CuNi2Ru in P-6m2 by DFT (r2SCAN) → lattice constant a 2.575 Å, lattice constant c 8.109 Å, density 10.06 g/cm³, mean distance to the nearest neighbour 2.510 Å, shortest distance from Ru to its first shell of neighbours 2.521 Å, longest distance from Ru to its first shell of neighbours 2.575 Å
Pd2RaBa3O6 in C2 by DFT (PBEsol) (remark: doubtful: the cell and its end members may not have kept one structure) → energy of mixing from Ra2PdO3 and Ba2PdO3 in the Immm structure 2.144 meV/atom
Ga2InSb3 in I-4m2 by PET-MAD-S 1.6+D3(BJ) (machine-learned potential) → bulk modulus 48 GPa
LaRu2B2 in I4/mmm by DFT (PBEsol) → energy of formation -0.4 eV/atom
Zn2Cu3Mo in P4/mmm by DFT (PBEsol) → bulk modulus 164 GPa
Nb2SeS3 in P-3m1 by r²SCAN+D3(BJ) → volume 20 Å³/atom
MoSnS4 in Cm, (100) plane strained biaxially by +1.5% by TM → calculated band gap 0.0 eV
CrS in P63/mmc, on the lattice of CrSe by DFT-LDA → calculated band gap 0.0 eV